- hexagonal ScTe (P6_3/mmc, no. 194): Eliashberg theory (on r²SCAN's linear response, with PBEsol's spin-orbit correction) r2SCAN electronic specific heat coefficient γ, including any spin-orbit correction 4.40 mJ/(mol K²), anisotropic Migdal–Eliashberg critical temperature Tc (r²SCAN, SOC-corrected where applicable) 0.3 K, r2SCAN electron-phonon coupling constant λ including any spin-orbit correction 0.38, r2SCAN-based isotropic Migdal–Eliashberg critical temperature corrected for spin-orbit interaction where applicable 0.1 K, defect-free London length λL calculated with r2SCAN, including the spin-orbit correction if any 104 nm, r2SCAN superconducting coherence length in the clean limit, including any spin-orbit correction 1934 nm
- LaBiTe (Pnma), (101) surface: r²SCAN+rVV10 surface energy per unit area 0.77 J m⁻²
- rhombohedral Mg3WO6 (R-3, no. 148): HSE06 hybrid DFT computed band gap 4.83 eV
- orthorhombic Ca14CuHgO16 (Pmmm, no. 47): r²SCAN+U ρ_calc 4.13 g cm⁻³, decomposition energy (negative if stable) 37 meV/atom
- La2CdGe3 (Pnma): DFT (PBEsol) formation energy per atom -0.71 eV/atom
- trigonal YGaTeO6 (P-31c, no. 163): HSE06 hybrid DFT computed band gap 5.46 eV
- CrOF (Pmn21): r²SCAN+U B0 170 GPa
- Al2CS (I-42d): full matrix elements in PBEsol, on HSE06's bands hole mobility calculated with full matrix elements 56 cm² V⁻¹ s⁻¹